Computed values

[rev-vdW-DF2] chain-C6 adsorbed on Ru(0001), chain-C6: a chain of bare carbon atoms: nearest-neighbour C_ads–Ru_surf distance = 1.91 Å, r_max(C–C), adsorbate-internal bonds = 1.36 Å
[ωB97M-V//r²SCAN+rVV10] fluorinated monoclinic HfO2(001), with 7.6 bridging F per nm², etch step *HfF2 + *O + HF(g) + HF(g) → *HfF2-F + *O-H + HF(g) (HF splitting its H-F bond over HfF2 and O, with a second HF as the proton's relay), 1.06 nm^2 surface supercell (remark: not checked against measurements; no saddle was found; the barrier from the intact adsorbed state is unknown; the surface is metastable, as it has a lower form): max_(i<j) (Ej − Ei) along the reaction path, including desorption = 0.56 eV
[r²SCAN+rVV10] one Fe atom on a free-standing graphene membrane with a H-terminated nanopore made by removing one six-membered ring, with 6 rim atoms bearing one H each (remark: this method missed its lab check): E_sheet + E_free atom − E_sheet+atom at the most stable site = 1.08 eV, most favourable site energy per Fe atom relative to bulk Fe = 3.80 eV, ΔE at the most stable site, relative to an adatom on the defect-free sheet = -0.42 eV
[PBE0-D3(BJ)//ωB97X-D3(BJ)] gas-phase ion-pair formation e⁻ + MoCpH(CO)2 → MoCp(CO)2⁺ + H⁻ + e⁻ (remark: not checked against measurements; a ground state's spin is unsure): thermochemical threshold at 0 K = 8.96 eV